Simulation summary

Q: What does RPBE give for the •Si≡O3 defect near the interface of SiO2 on Si-strained Si0.5Ge0.5(001) (3.6 Å into the amorphous SiO2 from interface 2, total charge 0, reaction: Si• + H2S → Si-SH + H) (remark: one path at one site in one model; an end point may not be fully relaxed; no saddle lies above both ends; not checked against measurements)?
A: The forward energy barrier is 0.31 eV and the barrier height for the reverse reaction is 0.00 eV.